We ran r²SCAN+rVV10 on the band of the bend of OH bonded to Si (mixed with the motion of the slab's own bonds; the 3rd highest in wavenumber of 3 such; one mode per cell) at the reacting site before the step O-H* + SiMe2(NMe2)2 → O-SiMe(NMe2)2* + CH4 on a-SiO2 terminated by OH at an areal density of 4.1 nm⁻² (cell area 1.5 nm²) (remark: such values missed their lab check in r2SCAN+rVV10; one small patch, and a learned potential made the glass; less sure, as it couples to atoms that were held) and found that its harmonic frequency is 832 cm⁻¹.